rev-vdW-DF2 run on single Pd atom adsorbed on the bare (001) surface of W₂N in the tetragonal β-Mo₂N structure (remark: the same calculation in r2SCAN+rVV10 missed its lab check on metal adatoms; the surface is metastable, as it has a lower form) finished: adsorption energy referenced to the isolated gas-phase atom (negative if bound) = -4.521 eV
r2SCAN with HSE06 band edges run on Al₃GaP₄ (No. 215), gold at an interstitial site (Auᵢ), an ordered alloy, with the pure elements as reservoirs (remark: a lower state may be missing; not checked against measurements) finished: formation energy with the Fermi level at midgap = 2.51 eV, favored charge state for the Fermi level at the gap center = 1 e
RPBE//r2SCAN+rVV10 run on initially bare Si(100), with buckled dimers (p(2×2)), after adsorbing 3.4 S per nm², removal of one surface atom as Si(g), 1.18 nm² cell (remark: not checked against measurements; a rebuilt layer, which a real surface needn't reach; an upper bound) finished: removal energy at the easiest site found, with any ligands taken from the surface = 5.53 eV
HSE06 run on wurtzite gallium mononitride (No. 186), indium-vacancy pair (In(Ga)–V(N)), charge 0, spin 1/2, about Cs symmetry, nucleus: N with 4 Ga at 1.93 to 1.95 Å, 1.95 Å from the atom with the most spin finished: smallest-magnitude principal value of the ¹⁴N hyperfine tensor = 32.8 MHz, nitrogen-14 hyperfine interaction tensor eigenvalue with the middle absolute value = 32.9 MHz, principal ¹⁴N hyperfine coupling constant of largest magnitude = 44.6 MHz, core-polarization correction to the ¹⁴N Fermi-contact hyperfine coupling = -3.39 MHz
transition-state theory on rev-vdW-DF2//r2SCAN+rVV10 run on (0001) surface of β-Si₃N₄ terminated by NH₂ (6.0 nm⁻²) and NH (6.0 nm⁻²), etch step (*N)SiF3 + Cl2(g) → *NCl + SiClF3(g) (Cl2 breaking the last Si-N back bond; once the site has reacted with 2 HF; the site also has a dative bond), 1.50 nm² cell (remark: r2SCAN+rVV10 missed its lab check on barriers; a higher saddle may lie on the way; a lower path may exist; other bonds change too; the reference surface relaxed to a lower form) finished: common logarithm of the rate in s⁻¹ per empty site for crossing the barrier from the gas at 1 Torr and 25 °C = -10.4, common logarithm of the rate in s⁻¹ per empty site for crossing the barrier from the gas at 1 Torr and 250 °C = -5.0, common logarithm of the rate in s⁻¹ per empty site for crossing the barrier from the gas at 1 Torr and 600 °C = -2.0, common logarithm of the rate coefficient in s⁻¹ for crossing the barrier from the adsorbed state at 25 °C = -6.2, common logarithm of the rate coefficient in s⁻¹ for crossing the barrier from the adsorbed state at 250 °C = 1.5, common logarithm of the rate coefficient in s⁻¹ for crossing the barrier from the adsorbed state at 600 °C = 5.6
DD-RSH-CAM run on luzonite AlGa₃As₄, tantalum dopant on an aluminum site (Ta(Al)), an ordered alloy (remark: spin-orbit coupling matters here, and is left out; less sure for a partly filled d or f shell) finished: (0/+) donor level above the valence band = 0.69 eV, (0/+) donor level below the conduction band = 1.20 eV
HISS run on Ga vacancy with added H near the interface of SiO₂ on the polar faces of GaN, 3.3 Å into the GaN from interface 1, the Ga face, (0001), of GaN against SiO2 (remark: one site in one model; a metastable level in HSE06; a broken-symmetry spin state; the same calculation in HSE06 missed its lab check) finished: (+1/0) charge transition level above the VBM of GaN = 0.89 eV
r2SCAN+rVV10 run on polar orthorhombic (Pca21) Hf0.5Zr0.5O2, (011) film at +3% biaxial strain, one quasi-random Hf16Zr16O64 cell, uniform polarization reversal with oxygen crossing the cation planes, through Pbcm (remark: this method missed its lab check; real films switch at far lower fields) finished: intrinsic coercive field from max. dE/dP along the path, forward switching = 13.8 MV/cm, Ec (intrinsic, max. path slope, backward) = 14.2 MV/cm
r²SCAN run on magnesium and tantalum co-doped o-Hf₀.₅Zr₀.₅O₂ (Pbcn), dopant contents 3.12% Mg and 6.25% Ta of cation sites, stress-free, one quasi-random Zr15Hf14Ta2MgO64 cell (remark: not checked against measurements) finished: pseudocubic short-axis length = 4.927 Å, intermediate pseudocubic lattice parameter = 5.216 Å, longest cell edge in the pseudocubic setting = 5.724 Å
rev-vdW-DF2//r2SCAN+rVV10 run on 2×2-reconstructed AlN(0001) surface with N adatoms and H coverage, reaction Ga(C2H5)3(g) + H* → Ga(C2H5)2* + C2H6(g) (exchange with a surface group; the molecule's C atom bonds to the surface group's H atom, and the rest of the molecule stays on the surface) at a surface N adatom, 1.00 nm² cell (remark: not checked against measurements) finished: pre-reaction adsorption energy, negative when bound = -1.03 eV, net reaction energy including product desorption, from separated reactants to separated products = -1.13 eV, ΔE_rxn from the separated reactants to the adsorbed products, prior to desorption = -1.46 eV, energy needed to release the adsorbed product into the gas phase = 0.32 eV
r2SCAN+rVV10//rev-vdW-DF2 run on the reaction SiH4* → SiH3* + H* on Rh(111) precovered with 11.9 F per nm², 1.01 nm² cell (remark: the same calculation in rev-vdW-DF2 missed its lab check on clean surfaces' barriers; it may split as it lands; the slab's lower magnetic state isn't used; the top lies below the separated reactants or products) finished: forward activation barrier from the adsorbed reactant = 0.26 eV
ωB97M-V/SMD//B3LYP-D4 run on the aqueous cleavage of the Ga-N bond of GaCl2(H2O)-NHGa(OH)2(H2O) (a cluster model of GaN) by OH⁻, 3 further explicit waters, etchant at 1 mol/L, hydrolysis (remark: this method missed its lab check; includes the metal's uptake of water; the metal may hold too few waters; forms with a further bridge, which can be much lower, were left out) finished: reactant-complex free energy at 25 °C, referenced to the free reactants = -59.4 kJ/mol, free energy barrier to Ga–N bond breaking measured from the isolated reactants at 25 °C = -0.3 kJ/mol, ΔG of the product complex vs. separated reactants (25 °C) = -68.7 kJ/mol
PBEsol on HSE06 geometries run on HfSiO4 (I41/amd), P on Si's site next to Ti on Hf's site, charge -3, spin 1, about C1 symmetry, nucleus: O with 1 P at 1.56 Å and 1 Hf at 2.05 Å, 2.83 Å from the atom with the most spin finished: isotropic ¹⁷O hyperfine constant A_iso = -15.1 MHz, anisotropic part b of the ¹⁷O hyperfine interaction (A∥ = a_iso + 2b) = -2.24 MHz, ¹⁷O CQ = -5.42 MHz, ∫(ρ↑ − ρ↓) dV over the atom's Voronoi cell = 0.039 electrons
ωB97M-V/SMD//B3LYP-D4 run on INT1 for aqueous H₂O₂-mediated Ti–O cleavage in Ti(OH)₃–OTi(OH)₃ (TiO₂ cluster model), with the O–O bond of H₂O₂ unbroken, 3 further explicit waters, etchant at 1 mol/L, a path on which the metal first binds the new group; at this point: with the bond whole and a new group other than water on the metal finished: Wiberg bond index (WBI) for the Ti-O bond to the departing group = 1.17
harmonic transition-state theory on r2SCAN+rVV10//rev-vdW-DF2 run on reaction Ru(C2H5)Cp(CO)2* → Ru(CH3CH)Cp(CO)2* + H* on Ru(10-15) precovered with 1.8 (Cp) per nm², 1.69 nm² cell (remark: the same calculation in rev-vdW-DF2 missed its lab check on clean surfaces' barriers; the barrier may be far too high, as the path may not begin at the reactant's lowest pose; may be too fast, as any rise to the separated fragments isn't counted) finished: base-10 logarithm of the forward reaction rate constant in s⁻¹ at 200 °C = 10.7, base-10 logarithm of the forward reaction rate constant in s⁻¹ at 300 °C = 11.0, base-10 logarithm of the forward reaction rate constant in s⁻¹ at 400 °C = 11.2, log10 of the reactive uptake coefficient at 300 °C, excluding site blocking by the layer = 0.0
PBEsol on r2SCAN+rVV10 geometries run on rutile TiO2 with 1 Ga for Ti and 1 V for Ti in 16 formula units, lowest arrangement found, stress-free, space group Cm, the ideal rutile cell's axes a ≤ b (remark: not checked against measurements) finished: mean Ga Born charge Z* parallel to a = 3.97 e, avg. Ga Born effective charge (BEC, bb component) = 3.97 e, Born effective charge along c averaged over all Ga ions = 4.23 e, mean O Born charge Z* parallel to a = -2.96 e, avg. O Born effective charge (BEC, bb component) = -2.96 e, Born effective charge along c averaged over all O ions = -3.56 e
r2SCAN ΔSCF on r2SCAN+rVV10 geometries run on Mo(110) (clean surface), Br atom (in Br4Ti; bonded to Ti, and to Mo of the surface; one of 2 alike) of reacted TiBr4 (split into Br2Ti (on Mo) and 2 × Br (on Mo)), coverage 0.89 per nm² (remark: not checked against measurements; other products may be lower) finished: Br 3d5/2 binding energy shift relative to Br bonded to Ti in gas-phase TiBr₄ (work function of the adsorbate-free surface added) = -2.06 eV, Br 3d5/2 BE shift, initial-state part (adsorbate-free surface WF added, reference: Br bonded to Ti in gas-phase TiBr₄) = 0.11 eV, electronic relaxation part of the work-function-corrected bromine 3d5/2 XPS shift vs. Br attached to Ti in TiBr₄ vapour (Φ of the adsorbate-free surface added) = -2.17 eV
r²SCAN run on wolfram (No. 229), ordered Te-for-W substitution (1 per 16 W sites), neutral W15Te cell of symmetry Pm-3m, in tension along [100], other stresses relaxed finished: ΔV/V0 at 1% tensile strain = 0.4 %, ΔV/V0 at 2.5% tensile strain = 0.9 %, ΔV/V0 at 5% tensile strain = 1.7 %, ΔV/V0 at 7.5% tensile strain = 2.5 %, ΔV/V0 at 10% tensile strain = 3.3 %, ΔV/V0 at 12.5% tensile strain = 3.9 %
PBEsol (partly with r2SCAN force constants) + T-matrix and Boltzmann transport run on zincblende gallium monophosphide, boron at an interstitial site (Bᵢ), charge +1, no free-carrier scattering, 1e20 defects/cm³ (remark: the same calculation in r2SCAN missed its lab check on dopants that give free carriers; the defect's scattering is probably a little low; from a small supercell, whose images affect the defect strongly) finished: thermal conductivity (lattice part, 200 K) = 35.2 W m-1 K-1, thermal conductivity (lattice part, 400 K) = 20.7 W m-1 K-1, thermal conductivity (lattice part, 600 K) = 15.2 W m-1 K-1
B3LYP-D4/C-PCM run on aqueous SiF2-NH in the ring SiF2NH(SiH2NH)3, before any attack on the bond shown by the dash finished: Si(central)–N(leaving) bond length = 1.690 Å
HSE06 on r2SCAN geometries run on non-crystalline InGaZnO₄ formed by cooling at 270 kelvin per picosecond, O vacancy holding one H (charge 0; as H on metal; the missing O was bonded to 2 In and 1 Ga; nearest metals In at 2.0 Å, In at 2.1 Å, Ga at 2.2 Å, Ga at 3.4 Å and In at 3.5 Å) (remark: not checked against measurements; a learned potential made the glass; the structure isn't a minimum in HSE06; this form is never the stable one in HSE06) finished: In, Ga and H hyperfine-induced ESR width (SD of the full spectrum about its centre) = 324.7 mT, residual In, Ga and H hyperfine-induced ESR width without the dominant nucleus (SD of the full spectrum about its centre) = 87.4 mT, normalized participation ratio of the spin density (~170-atom cell) = 0.049
HSE06 ΔSCF run on amorphous InGaZnO₄ with an amorphous SiO₂ overlayer, added O atom (bonded to 2 Si at 1.59 to 1.73 Å with an angle of 148°; 1.6 Å into the amorphous SiO2 from the interface) at interstitial O (charge -2; 1.6 Å into the amorphous SiO2 from the interface) in a stack (remark: atoms' shifts narrowly missed their lab check; one small model of the interface; includes a wider rearrangement of the stack; atoms move off their sites; includes this model's interface dipole) finished: O 1s core-level shift with respect to the mean binding energy in the interior of a-InGaZnO₄ without the defect = -0.19 eV
r2SCAN+rVV10 run on Nb on W's site beside C on Se's site in free-standing monolayer 2H-WSe₂ (remark: a lower bound, as the guest's own compounds aren't counted; not checked against measurements) finished: formation energy when neutral (W-rich, with Nb from bcc Nb and C from graphite) = 1.40 eV, formation energy when neutral (Se-rich, with Nb from bcc Nb and C from graphite) = 0.59 eV
r2SCAN+rVV10 run on glassy GeO₂, reaction Ge-O + HCl → Ge-Cl + H-O of one molecule with one Ge-O bond, at one 1.75 Å bond picked for a low transition state, with the attacked Ge bonded to 4 O, and the leaving O to 2 Ge at an angle of 119° to the bond, at the transition state (remark: a learned potential made the glass; other bonds change too; the highest of 3 saddles; a higher saddle may lie on the way) finished: Ge–O distance (attacked atom to leaving atom) = 1.78 Å, separation between the Ge under attack and the incoming molecule's Cl = 3.36 Å, Cl(molecule)–H(transferred) distance = 1.37 Å, separation between the departing oxygen and the hydrogen being transferred = 1.48 Å
r²SCAN run on monoclinic HfO2 (P21/c), S on O's site next to a vacancy of O, on the O site with 3 Hf neighbours at a mean 2.08 Å and the O site with 3 Hf neighbours at a mean 2.08 Å, net spin 1 μB at charge +3 and 0 μB at charge +2, in a metastable form at charge +3 (remark: it has rearranged away from the named sites; one charge is never the lowest (negative U); this method missed its lab check) finished: (2+/3+) triple donor level above the valence band = 0.11 eV, (2+/3+) triple donor level below the conduction band = 4.47 eV
DD-PBE0 on r2SCAN geometries run on added Li atom in a-HfAl₂O₅, charge +1, Fermi level at mid-gap, mean over cells' lowest sites (remark: not checked against measurements; a learned potential made the glass; the glass settled further in some cells) finished: E_sol vs. isolated Li atom = -4.21 eV
r2SCAN molecular dynamics run on initially bare cubic TaN(100), then modified (added F: 1.3 per nm²), recoil ejection of F from the surface, kick along the outward normal to the F atom, which has 1 F-Ta bond to the surface and is outermost, 0.77 nm² cell at 0 K, one trajectory after a recoil of 6.29 eV (remark: the fragment may still share charge with the slab where its flight was stopped) finished: fluorine height increase Δh at 7 fs = 0.54 Å, fluorine height increase Δh at 15.13 fs = 1.07 Å, fluorine height increase Δh at 23.03 fs = 1.51 Å, fluorine height increase Δh at 33.92 fs = 2.05 Å, fluorine height increase Δh at 46.02 fs = 2.58 Å
r2SCAN+rVV10//rev-vdW-DF2 run on reaction Ni(acac)2(g) → Ni(s) + 9/2 C(s) + 2 CO2(g) + 7/2 CH4(g), acac: acetylacetonate (remark: this method missed its lab check, putting depositions too far uphill) finished: reaction energy (electronic) = -2.54 eV, reaction Gibbs energy at 200 °C with all gaseous species at partial pressures of 1 bar = -5.63 eV, reaction Gibbs energy at 300 °C with all gaseous species at partial pressures of 1 bar = -6.20 eV, reaction Gibbs energy at 400 °C with all gaseous species at partial pressures of 1 bar = -6.77 eV
ωB97X-D3(BJ) run on GaF₂···GeH₃F product complex formed by gas-phase abstraction from GaF₃ by GeH₃, doublet finished: Ga-F bond length (bond that breaks during the reaction) = 2.09 Å, Mayer bond order (MBO) of the Ga–F bond cleaved during the reaction = 0.29, Ge-F bond distance (bond that forms during the reaction) = 1.82 Å, Ge–F Mayer BO (bond made in the reaction) = 0.68
r²SCAN run on amorphous In-Ga-Zn oxide (In:Ga:Zn = 5:1:6), In atom (bonded to 5 O at 2.09 to 2.27 Å), defect-free, quenched sample 7 (remark: such values missed their lab check, which had only other elements; a learned potential made the glass) finished: C_Q (e²qQ/h) of ¹¹⁵In = -172 MHz, ηQ = 0.80
LAK ΔSCF on r2SCAN geometries run on a-InGaZnO (In:Ga:Zn = 1:2:1), Ga atom (neighbours O at 1.91, 1.92, 1.94 and 2.02 Å; H at 1.60 Å; nearest metal Ga at 2.93 Å; 1.6 Å from the defect) at an O vacancy holding one H (charge -1; as H on metal; the missing O was bonded to 1 In and 2 Ga; nearest metals Ga at 1.7 Å, Ga at 2.1 Å, Ga at 2.5 Å, In at 3.2 Å and In at 3.4 Å) (remark: not checked against measurements; a learned potential made the glass; metals trap two of the electrons, and in HSE06 such forms are almost never as stable as charge +1; includes a lasting rearrangement of the glass; without the cell's charged background, about 0.2 eV higher per unit of positive charge) finished: Ga 2p chemical shift in binding energy, referenced to the average of all Ga sites in the defect-free film = -0.41 eV
rev-vdW-DF2 run on decomposition of CH₃CH₂I* into C₂H₅* and I* over Ir(111) with MeCp preadsorbed at 1.9 × 10¹⁴ cm⁻², 1.61 nm² cell (remark: not checked against measurements) finished: ΔE_rxn (species adsorbed separately) = -1.20 eV